Simulation summary

## wurtzite AlN with 12.5% Mg and 12.5% Ge on the cation sublattice, zero external stress, random alloy modelled by one Al36Mg6Ge6N48 SQS
hybrid DFT (HSE06) results
remark: this method missed its lab check
calculated band gap (counting any defect levels): 3.73 eV

## t-phase ZrO2 (P42/nmc) with 6.25% Zn (cation-site basis) and 3.12% compensating O vacancies (O-site basis), zero external stress, random alloy modelled by one Zr30Zn2O62 SQS
HSE06 on r²SCAN+rVV10 geometries results
remark: not checked against measurements
calculated band gap (counting any defect levels): 5.53 eV

## Hf-substituted anatase TiO2 (1 Hf on Ti sites per 8 formula units), P2 film in (001) orientation, strained +2% along both in-plane directions
DFT (LDA) results
remark: not checked against measurements
calculated band gap: 1.99 eV

## wurtzite AlN with Si on 6.25% of the cation sites and compensating vacancies on 2.08% of the cation sites, stress-free, one quasi-random Al44Si3N48 cell
HSE06 on r²SCAN+rVV10 geometries results
remark: this method missed its lab check
calculated band gap (counting any defect levels): 4.03 eV

## Sr-substituted polar orthorhombic ZrO2 with Sr on 6.25% of cation sites and 3.12% of the O sites vacant to compensate it, zero external stress, single Zr30Sr2O62 SQS cell, concerted ferroelectric switching by O migration across the cation layers via Pbcm
HSE06 on r²SCAN+rVV10 geometries results
calculated band gap (at the transition state): 4.85 eV

## HfO2, polar orthorhombic Pca21 structure, O sublattice 1.56% vacant with no charge compensation, unstrained Hf32O63 supercell
HSE06 on r²SCAN+rVV10 geometries results
remark: not checked against measurements
calculated band gap (counting any defect levels): 2.76 eV

## t-phase HfO2 (P42/nmc) with 6.25% Co (cation-site basis) and 3.12% compensating O vacancies (O-site basis), zero external stress, random alloy modelled by one Hf30Co2O62 SQS
hybrid DFT (HSE06) results
remark: not checked against measurements; the tetragonal cell is distorted, and is tetragonal only on average
calculated band gap (counting any defect levels): 4.89 eV

## polar orthorhombic (Pca21) HfO2 with Gd on 12.5% of the cation sites, Ge on 6.25% of the cation sites and compensating vacancies on 3.12% of the O sites, stress-free, one quasi-random Hf26Gd4Ge2O62 cell
hybrid DFT (HSE06) results
remark: not checked against measurements; 4f levels left out
calculated band gap (counting any defect levels): 5.37 eV

## monoclinic Hf0.5Zr0.5O2 (P21/c) with uncompensated O vacancies on 4.69% of O sites, zero external stress, random alloy modelled by one Hf16Zr16O61 SQS
hybrid DFT (HSE06) results
remark: not checked against measurements
calculated band gap (counting any defect levels): 1.62 eV

## (Ga, Nb) co-doped monoclinic HfO2 (P21/c) with 12.5% Ga and 12.5% Nb on the cation sites, zero external stress, random alloy modelled by one Hf24Ga4Nb4O64 SQS
HSE06 on r²SCAN+rVV10 geometries results
remark: not checked against measurements
calculated band gap (counting any defect levels): 4.41 eV

## zincblende GaN with 12.5% Ge and 4.17% charge-compensating vacancies on the cation sublattice, zero external stress, random alloy modelled by one Ga40Ge6N48 SQS
DFT (PBEsol) results
remark: the same calculation in HSE06 missed its lab check
calculated band gap (counting any defect levels): 0.84 eV

## 180° ferroelectric domain wall lying in the (21-30) plane of wurtzite AlP, stepped IDB* (a kink each 2½ cells), propagating through movement of those kinks, under +3% c-plane biaxial strain
HSE06 on r²SCAN+rVV10 geometries results
remark: not checked against measurements; small changes of the gap are unreliable
calculated band gap (of a single domain, on the supercell's k-mesh): 2.40 eV
calculated band gap (with the walls, on the supercell's k-mesh): 2.33 eV
valence band edge relative to a single domain's: 0.07 eV
conduction band edge relative to a single domain's: 0.00 eV